DFT results

| Crystal | Case | Functional | Remark | Ionization energy [eV] |
|---|---|---|---|---|
| ordered W0.5Mo0.5O3 | freestanding sheet, +2% uniaxial strain in its plane, at right angles to a shortest lattice vector, other dimensions held | DFT (PBE) | doubtful | 8.89 |
| ScBCO | freestanding sheet | hybrid DFT (HSE06) | doubtful | 4.89 |